First-principles data

P for Si in the film (site 8, with 7 Ti and 1 Si as neighbours) at a contact of amorphous Ti0.50Si0.50 on Si, sample 1 by HSE06 + spin-orbit coupling → segregation energy E_seg from the bulk -1.78 eV, electron Schottky barrier shift ΔφBn 0.028 eV